First-principles data

At the PET-MAD-S 1.6 (machine-learned potential) level, HfTaW2Mo2 [#44] shows a volume of 17.4 Å³ per atom. At the DFT (PBE) level, HgPbSe2 [#156] (remark: doubtful) shows a hole mass (harmonic mean over directions) of 0.591 m_e.